According to rVV10, TiPt2Se5Te [P3m1] has a DOS within ~0.2 eV of E<sub>F</sub> of 0.267 states/eV per atom. At the optB86b-vdW level, tetragonal NpPt<sub>2</sub>Ge<sub>2</sub> [I4/mmm, tetragonal] (remark: not the ground state) shows a DOS within ~0.2 eV of E<sub>F</sub> of 1.577 states/eV per atom, a spin polarisation in the vicinity of the Fermi level of 45.24 % and a highest spin moment of any atom of 3.694 Bohr magnetons.